Ge3F8 in P21/c, #14 was studied in DD-RSH-CAM with spin-orbit coupling, where its calculated DD-RSH-CAM E_g(min. direct) − E_g(fundamental) equals 0.07 eV. Within DD-RSH-CAM, calcite-type aluminum orthoborate in R-3c, #167 is found to have a calculated DD-RSH-CAM E_g(min. direct) − E_g(fundamental) of 0.08 eV. Within DD-RSH-CAM with spin-orbit coupling, Hf3SnO8 in P2, #3 is found to have a calculated DD-RSH-CAM E_g(min. direct) − E_g(fundamental) of 0.13 eV. CdGe2O5 in P-1, #2 was studied in DD-RSH-CAM with spin-orbit coupling, where its calculated DD-RSH-CAM E_g(min. direct) − E_g(fundamental) equals 0.15 eV. Within DD-RSH-CAM with spin-orbit coupling, Cu2MgSiTe4 in I-42m, #121 is found to have a calculated DD-RSH-CAM E_g(min. direct) − E_g(fundamental) of 0.11 eV. Within DD-RSH-CAM with spin-orbit coupling, K2AgNbS4 in Fddd, #70 is found to have a calculated DD-RSH-CAM E_g(min. direct) − E_g(fundamental) of 0.00 eV. Zn2SnO4 in P4122 was studied in DD-RSH-CAM with spin-orbit coupling, where its calculated DD-RSH-CAM E_g(min. direct) − E_g(fundamental) equals 0.02 eV. Within DD-RSH-CAM with spin-orbit coupling, chalcopyrite silver aluminum disulfide is found to have a calculated DD-RSH-CAM E_g(min. direct) − E_g(fundamental) of 0.00 eV.